{"formula": "monoclinic ZrO2", "sg": "P21/c", "case": "Nb on Zr's site next to a vacancy of O, charge -1, spin 1, on the O site with 4 Zr at a mean 2.21 Å, about C1 symmetry, nucleus: Zr with 6 O at 2.01 to 2.32 Å, 3.3 Å from the atom with the most spin", "xc": "HSE06 hybrid DFT", "remark": "hardly checked against measurements for such a metal; the isotropic part lacks core polarization", "axial ⁹¹Zr hyperfine coupling b (A∥ = a + 2b) [MHz]": 1.19}